CuGaSSe (Cc), (100) biaxial strain, ε = -1.2% by AM05+U => electron effective mass 0.13 m_e